Computed values

B4AsN3 (space group P-43m)
functional: r²SCAN+rVV10
atomic volume: 7.7 Å³ per atom